First-principles data

Task: estimate the HSE06 result for Al₄GeSb₂Te (I-42m).
Answer: calculated energy gap 1.6 eV